Calculated properties

amorphous InGaZnO4 of low density (4.75 g/cm³), O atom (bonded to 2 In and 1 Ga at 1.86 to 2.13 Å), defect-free, quenched sample 8; HSE06 on r2SCAN geometries (remark: such values missed their lab check; a learned potential made the glass); C_Q (e²qQ/h) of ¹⁷O 5.12 MHz